Computed values

crystal & symmetry & method & remark & alloy formation enthalpy from the C2/m parent compounds Mo$_2$As$_3$ and Nb$_2$As$_3$ [meV per atom] \\
\hline
As6 Mo3 Nb1 & #8 & HSE & doubtful: it includes the strain energy of another functional's geometry & -7.830 \\